Computed values

According to HSE06+SOC, orthorhombic BaLi2Si in Pmmn, No. 59 has a 300 K conductivity-to-relaxation-time ratio (undoped) of 6.6 ×10¹⁸ per Ω m s, a 600 K conductivity-to-relaxation-time ratio (undoped) of 9.7 ×10¹⁸ per Ω m s and a 900 K conductivity-to-relaxation-time ratio (undoped) of 13 ×10¹⁸ per Ω m s.
At the r2SCAN+U level, monoclinic FeCo3O8 in Cc, No. 9 shows an average second-order on-site IFC of Co atoms of 495 N/m, an average second-order on-site IFC of Fe atoms of 254 N/m and an average second-order on-site IFC of O atoms of 235 N/m.